DFT results

According to r2SCAN+rVV10//rev-vdW-DF2, cleavage of CH₃C(CH₂)NCHCNC* into CH₃C(CH₂)NCHC* and CN* on δ-Ni₂Si(100) terminated by Ni (axis convention b < a < c) (remark: not checked against measurements; the surface itself rearranges) has a reaction energy with each species adsorbed separately of -0.53 eV.
At the HSE06-D3(BJ)//r2SCAN+rVV10 level, the etch step (*N)SiF3 + F2(g) → *NF + SiF4(g) (F2 breaking the last Si-N back bond; once the site has reacted with 2 HF) on amorphous Si₃N₄ surface with 4.3 F/nm² and 4.3 NH/nm² (at the Si that starts bonded to F at 1.57, F at 1.58, F at 1.58 and N at 1.67 Å, whose 1.67 Å bond breaks, 1.16 nm² cell) (remark: not checked against measurements; its edge-sharing tetrahedra may be unusually reactive; one patch of a glass that a learned potential made; one site of one small amorphous model; the surface is metastable, as it has a lower form) shows a net energy change from isolated reactants to isolated products of -2.73 eV.
According to r2SCAN+rVV10, HCl on the α-Al₂O₃(0001) facet, hydroxylated with 5.1 terminal and 5.1 bridging OH per nm² (coverage 0.73 per nm², intact) (remark: at best metastable, as a reacted form is lower in r2SCAN+rVV10) has a net Bader charge of the adsorbate of 0.00 e and an adsorption-induced vacuum level shift of -0.06 eV.
At the transition-state theory on rev-vdW-DF2//r2SCAN+rVV10 level, the reaction O-H* + InCp → O-In* + CpH (InCp = (cyclopentadienyl)indium) at a full inhibitor layer of (dimethylamino)trimethylsilane (bound by SiMe3(NMe2) + H* → SiC3H9* + C2H7N; 2.8 per nm²) on OH-terminated amorphous SiO₂ (4.1 OH nm⁻²) (1.45 nm² cell, gas at 10 Pa) (remark: not checked against measurements; one patch of a glass that a learned potential made; the slab has a lower form; with estimated vibrations) shows a log10(net TOF / s⁻¹) at 150 °C, without competing reactions of -12.9, a log10(net TOF / s⁻¹) at 250 °C, without competing reactions of -10.3 and a log10(net TOF / s⁻¹) at 350 °C, without competing reactions of -8.5.
According to CCSD(T)//ωB97X-D3(BJ), the gas-phase dissociative ionization e⁻ + GeMe3(vinyl) → GeMe3 + C2H3⁺ + 2 e⁻ (remark: not checked against measurements) has a 0 K thermochemical threshold energy of 12.47 eV.
According to r2SCAN-D4//ωB97X-D3(BJ), the gas-phase dissociative ionization e⁻ + Al2Me6 → AlMe3⁺ + AlMe3 + 2 e⁻ (remark: not checked against measurements) has a 0 K thermochemical threshold energy of 9.63 eV.
At the DFT-r2SCAN level, an In atom (bonded to 5 O; to 6 O without the defect; 3.83 Å from the defect) at interstitial H (charge -1; as a hydroxyl; nearest metals Ga at 2.3 Å, In at 2.5 Å, Ga at 2.6 Å, In at 2.8 Å and Ga at 2.9 Å) in non-crystalline In–Ga–Zn oxide with [In]:[Ga]:[Zn] = 1:2:1 (remark: such values missed their lab check, which had only other elements; a learned potential made the glass; it may ionize in a larger cell; metals trap two of the electrons, and in HSE06 such forms are almost never as stable as charge +1; includes a lasting rearrangement of the glass) shows a nuclear quadrupole interaction constant C_Q(¹¹⁵In) of 180 MHz and a quadrupole asymmetry parameter η of 0.76.
At the RPBE level, substitutional Al on the Si sublattice at the (211) twin boundary in C11b WSi₂ (one solute atom per 0.85 nm²) (remark: not checked against measurements) shows a change in Griffith work of interfacial separation per solute atom (Rice-Wang, negative if embrittling), solute kept at the site where cleavage finds it of 0.67 eV.
According to optB88-vdW//rev-vdW-DF2, the reaction CH2CHCHC* → CHCHCHC* + H* on Si-terminated ZrSi2(021) (axes c < a < b) (remark: not checked against measurements) has a reaction energy with each species adsorbed separately of -0.07 eV.
At the RPBE on rescaled r2SCAN geometries level, interstitial Cl in TaN in P-62m (most stable site, Cl taken from Cl2 gas) (remark: not checked against measurements; the small cell strains the interstitial, raising its energy) shows a dissolution energy neglecting zero-point vibrations of 6.81 eV and a ZPE-corrected solution energy (ZPE from r2SCAN) of 6.87 eV.
According to PBE0-D4//rev-vdW-DF2, solid Ga(C10H18N3)H2 (C10H18N3 has SMILES CN(C)Cc1ccc(CN(C)C)[n-]1) (molecular crystal, space group P21/c, 4 formula units per primitive cell, hypothetical packing copied from the Al analogue) (remark: the same calculation in rev-vdW-DF2 missed its lab check on differences between like compounds) has a ΔE_sub (static, no vibrations) of 92.7 kJ mol⁻¹, a ΔH_sub(298 K) estimated as ΔE_static − 2RT of 87.8 kJ mol⁻¹ and a dispersion component (D4) of the static energy of sublimation of 92.8 kJ mol⁻¹.
At the DFT-HSE06 level, the C_{Si}–Hᵢ complex in 4H-SiC (on the hexagonal site of Si, net spin 0 μB at charge +1 and 1 μB at charge 0, in a metastable form at charge +1) (remark: such energies were too low in their lab check) shows a vertical emission energy for radiative electron capture at charge state +1 of 1.37 eV, a vertical optical transition energy for electron ionization at q = 0 of 2.04 eV, a photon energy of vertical emission on hole capture at charge 0, if radiative of 1.10 eV and a vertical optical transition energy for hole ionization at q = +1 of 1.77 eV.
At the transition-state theory on r2SCAN+rVV10 level, the reaction Si-Si + HF → Si-F + H-Si of one molecule with one Si-Si bond in hydrogenated amorphous silicon (a-Si:H) containing 10% hydrogen (H₁₂Si₁₀₈ supercell) (at one 2.45 Å bond picked for a low transition state, with the attacked Si bonded to 4 Si, and the leaving Si to 4 Si at angles of 102°, 114° and 118° to the bond) (remark: not checked against measurements; a learned potential made the glass; other bonds change too; may be several orders of magnitude too high; the highest of 4 saddles; a higher saddle may lie on the way; no tunnelling or back reaction) shows a base-10 logarithm of the unimolecular rate constant in s⁻¹ for reaction of the pre-reactive complex at 25 °C of 0.5.
At the DFT-PBEsol level, the asymmetric 27.8° grain boundary (2 -8 7)/(-10 4 1) (Σ13) in fluorite PtAl2 (remark: not checked against measurements; may depend on the cell's size) shows an interfacial energy of the grain boundary of 0.82 J/m^2.
According to DFT-HSE06, Nᵢ in HfZrO₄ in Pc (polar orthorhombic phase, Hf and Zr in alternate (001) planes, charge -2, spin 1/2, about C1 symmetry, nucleus: Zr with 1 N at 2.11 Å and 7 O at 2.14 to 2.61 Å, 2.11 Å from the atom with the most spin) (remark: this charge is never the stable one; the isotropic part is numerically unsure by about 3 MHz; the isotropic part lacks core polarization) has an a_iso(⁹¹Zr) of 13.1 MHz.
At the HSE06-D3(BJ) on r2SCAN+rVV10 geometries level, a bilayer of α-In2Se3 (fourfold side up) on α-In2Se3 (fourfold side down) in AbBcA AcBbA stacking (at +4% biaxial strain, sites lettered from the bottom, anions in capitals) (remark: not checked against measurements; sensitive to the layer spacing, which this method didn't relax) shows an E − E(AbBcA BaCcB) of 196.00 meV per unit cell.